CoPd₄Ni₂Cu [P4mm] | GGA-PBEsol | elastic tensor component C13: 176.9 GPa | elastic tensor component C33: 253.1 GPa | elastic tensor component C44: 118.8 GPa | largest atomic spin magnetic moment: 1.984 μ_B | polycrystalline Poisson's ratio ν (Hill average): 0.325 | polycrystalline longitudinal elastic wave velocity v_l: 5.367 km s⁻¹
MnCo₂Fe₉ [P4/mmm] | GGA-PBEsol (remark: doubtful) | elastic tensor component C13: 156.2 GPa | elastic tensor component C33: 325.0 GPa | elastic tensor component C44: 209.3 GPa | largest atomic spin magnetic moment: 1.956 μ_B | polycrystalline Poisson's ratio ν (Hill average): 0.222 | polycrystalline longitudinal elastic wave velocity v_l: 6.766 km s⁻¹
TiSe [P6̄m2], lattice parameters set to ZrSe values | r²SCAN | elastic tensor component C13: 17.98 GPa | elastic tensor component C33: 153.4 GPa | elastic tensor component C44: 59.46 GPa | polycrystalline Poisson's ratio ν (Hill average): 0.131 | polycrystalline longitudinal elastic wave velocity v_l: 4.888 km s⁻¹ | S-wave velocity of the polycrystalline material: 3.186 km s⁻¹
ordered Cs₀.₅K₀.₅ZnP [P3̄m1] | GGA-PBEsol | elastic tensor component C13: 10.46 GPa | elastic tensor component C33: 56.56 GPa | elastic tensor component C44: 17.23 GPa | polycrystalline Poisson's ratio ν (Hill average): 0.218 | polycrystalline longitudinal elastic wave velocity v_l: 4.396 km s⁻¹ | S-wave velocity of the polycrystalline material: 2.639 km s⁻¹
ZrGaAl₂ [P4/mmm] | vdW-DF2 | elastic tensor component C13: 58.32 GPa | elastic tensor component C33: 108.9 GPa | elastic tensor component C44: 39.36 GPa | polycrystalline Poisson's ratio ν (Hill average): 0.301 | polycrystalline longitudinal elastic wave velocity v_l: 5.153 km s⁻¹ | S-wave velocity of the polycrystalline material: 2.751 km s⁻¹
CrRuGa [P3m1] | GGA-PBEsol (remark: doubtful) | elastic tensor component C13: 139.6 GPa | elastic tensor component C33: 305.7 GPa | elastic tensor component C44: 56.05 GPa | largest atomic spin magnetic moment: 2.307 μ_B | polycrystalline Poisson's ratio ν (Hill average): 0.347 | polycrystalline longitudinal elastic wave velocity v_l: 5.591 km s⁻¹
CaCoAgSi₂ [I4̄m2], lattice parameters set to CaCoCuSi₂ values | GGA-PBEsol | elastic tensor component C13: 132.8 GPa | elastic tensor component C33: 252.5 GPa | elastic tensor component C44: 76.13 GPa | largest atomic spin magnetic moment: 0.329 μ_B | polycrystalline Poisson's ratio ν (Hill average): 0.328 | polycrystalline longitudinal elastic wave velocity v_l: 6.378 km s⁻¹
Ca2CN2H2 [P-3m1], on the lattice of Sr2CN2H2 | HSE | elastic tensor component C13: 12.30 GPa | elastic tensor component C33: 56.32 GPa | elastic tensor component C44: 20.74 GPa | polycrystalline Poisson's ratio ν (Hill average): 0.183 | polycrystalline longitudinal elastic wave velocity v_l: 5.383 km s⁻¹ | S-wave velocity of the polycrystalline material: 3.353 km s⁻¹